{"formula": "K2NiF4-type rubidium tetrachlorocadmate (100) surface", "case": "7.8 Å thick film", "xc": "DFT (PBEsol)", "specific surface energy [J/m2]": 0.18}
{"formula": "AlRu2Ta (110) surface", "sg": "P4/mmm", "case": "6.6 Å thick film", "xc": "MACE-MPA-0 (machine-learned potential)", "specific surface energy [J/m2]": 2.24}
{"formula": "ZrPtSi", "sg": "F-43m", "case": "(110) surface, 10.8 Å film", "xc": "PET-OMAD-S (machine-learned potential)", "specific surface energy [J/m2]": 2.08}
{"formula": "PdCoFe (100) surface", "sg": "I4mm", "case": "7.2 Å thick film", "xc": "PET-OMat-S (machine-learned potential)", "specific surface energy [J/m2]": 1.89}
{"formula": "cubic strontium fluoride (110) surface", "case": "4.1 Å thick film", "lab value": "SrF2 (fluorite, Fm-3m): surface energy = 0.356 J/m² (controlled cleavage)", "xc": "SevenNet-0 (machine-learned potential)", "specific surface energy [J/m2]": 0.52}
{"formula": "cubic potassium borohydride (001) surface", "sg": "F-43m", "case": "10.0 Å thick film", "xc": "DFT-LDA", "specific surface energy [J/m2]": 0.18}
{"formula": "Al (aluminum)", "case": "(311)-oriented surface, 6.1 Å thick film", "lab value": "Al (Fm-3m): mean surface energy = 1.1 J/m² (300 K, approximate)", "xc": "PET-OMAD-S (machine-learned potential)", "specific surface energy [J/m2]": 1.11}
{"formula": "orthorhombic distrontium silicide (010) surface", "case": "10.3 Å thick film", "xc": "DFT (PBE)", "specific surface energy [J/m2]": 0.58}
{"formula": "NiFe", "sg": "P-6m2", "case": "(11-20) surface, 4.9 Å film", "xc": "DFT (PBE)", "remark": "doubtful: it includes the strain energy of another functional's geometry", "specific surface energy [J/m2]": 2.58}
{"formula": "AlInCTe (11-20) surface", "sg": "R3m", "case": "7.7 Å thick film", "xc": "DFT (PBE)", "remark": "doubtful: it includes the strain energy of another functional's geometry", "specific surface energy [J/m2]": 0.64}
{"formula": "ZnMgO2 (11-20) surface", "sg": "P3m1", "case": "6.5 Å thick film", "xc": "DFT (PBE)", "remark": "doubtful: it includes the strain energy of another functional's geometry", "specific surface energy [J/m2]": 1.32}
{"formula": "AuPt3 (001) surface", "sg": "C2/c", "case": "9.1 Å thick film", "xc": "DFT (PBEsol)", "specific surface energy [J/m2]": 1.59}
{"formula": "NiCo2Si6 (10-10) surface", "sg": "P-3m1", "case": "13.1 Å thick film", "xc": "DFT-LDA", "remark": "doubtful: it includes the strain energy of another functional's geometry", "specific surface energy [J/m2]": 2.22}
{"formula": "FeCo (11-20) surface", "sg": "P-6m2", "case": "8.7 Å thick film", "xc": "DFT (PBEsol)", "remark": "doubtful: it includes the strain energy of another functional's geometry", "specific surface energy [J/m2]": 2.53}
{"formula": "K", "sg": "Im-3m", "case": "(001) surface, 15.6 Å film", "lab value": "K (bcc, Im-3m): mean surface energy = 0.149 J/m²", "xc": "r2SCAN meta-GGA", "specific surface energy [J/m2]": 0.12}
{"formula": "orthorhombic LaScO3", "sg": "Pnma", "case": "(001) surface, 8.5 Å film", "xc": "MACE-MPA-0 (machine-learned potential)", "specific surface energy [J/m2]": 1.11}
{"formula": "TaZr2C3 (001) surface", "sg": "I4/mmm", "case": "13.8 Å thick film", "xc": "DFT (PBE)", "remark": "doubtful: it includes the strain energy of another functional's geometry", "specific surface energy [J/m2]": 1.48}
{"formula": "AgCrS2", "sg": "R3m", "case": "(11-20) surface, 3.5 Å film", "xc": "SevenNet-l3i5 (machine-learned potential)", "specific surface energy [J/m2]": 0.33}
{"formula": "CdAg3 (0001) surface", "sg": "P6_3/mmc", "case": "9.5 Å thick film", "xc": "DFT (PBE)", "remark": "doubtful: it includes the strain energy of another functional's geometry", "specific surface energy [J/m2]": 0.65}
{"formula": "rock salt calcium sulfide (001) surface", "case": "14.1 Å thick film", "xc": "DFT (PBE)", "remark": "doubtful: it includes the strain energy of another functional's geometry", "specific surface energy [J/m2]": 0.41}
{"formula": "galena (PbS)", "sg": "Fm-3m", "case": "(001) surface, 5.9 Å film", "xc": "DFT (PBEsol)", "specific surface energy [J/m2]": 0.17}
{"formula": "AlBN2 (010) surface", "sg": "Pmc2_1", "case": "20.1 Å thick film", "xc": "r2SCAN meta-GGA", "specific surface energy [J/m2]": 3.04}
{"formula": "c-titanium disulfide (001) surface", "case": "9.6 Å thick film", "xc": "PET-OMat-S+D3(BJ) (machine-learned potential)", "specific surface energy [J/m2]": 0.69}
{"formula": "BiLi5 (10-10) surface", "sg": "R32", "case": "7.6 Å thick film", "xc": "DFT (PBEsol)", "remark": "doubtful: it includes the strain energy of another functional's geometry", "specific surface energy [J/m2]": 0.50}